Calculated properties

1. a-As2Se3, reaction As-As + H2O → As-OH + H-As of one molecule with one As-As bond, at one 2.57 Å bond picked as typical, with the attacked As bonded to 2 Se and 1 As, and the leaving As to 2 Se and 1 As at angles of 96° and 97° to the bond, with the molecule beside it, before it reacts: r2SCAN+rVV10 (remark: a learned potential made the glass) distance of the leaving As from the As under attack 2.54 Å, d(As–O) between the attacked atom and the O from the molecule 5.01 Å, interatomic distance between the reacting molecule's O and the migrating H 0.98 Å, interatomic distance between the departing As and the migrating H 3.31 Å